Computed values

formula & symmetry & theory & result \\
\hline
C$_{26}$H$_{36}$Br$_2$N$_4$O$_6$ & P$\bar{1}$ & r²SCAN+rVV10 & mean electron effective mass 3.80 electron masses \\
SrFeGa3 & Pm-3m & r2SCAN & interband ε2 (3 eV) 19; interband ε2 (5 eV) 5.4 \\
CrAu$_4$ & I4/m & r2SCAN & elastic constant (C11) 190 GPa; elastic constant (C12) 122 GPa; elastic constant (C13) 123 GPa; elastic constant (C33) 178 GPa; elastic constant (C44) 43.6 GPa; elastic constant (C66) 45.7 GPa \\
CsMgAlH$_6$ & Imma & HSE06 & calculated band gap 4.62 eV \\